Computed values

TiScB<sub>4</sub> (10-12) surface in P6/mmm
functional: r²SCAN
surface energy: 2.86 J/m²

RhGa<sub>3</sub>Zn<sub>2</sub>O<sub>8</sub> in R-3m, temperature: 300, bands: hse06, carriers: electrons, doping: 19
functional: phonons at Γ and the response to a field (r2SCAN)
static permittivity, as AMSET was given it: 10.6
polar phonon's effective energy: 62 meV

pyrostilpnite (silver thioantimonite)
functional: r2SCAN+rVV10
computed least direct gap: 1.66 eV

NdGeTaO<sub>6</sub> in P312
functional: r2SCANh
remark: without LO-TO splitting
top optical phonon: 778 cm⁻¹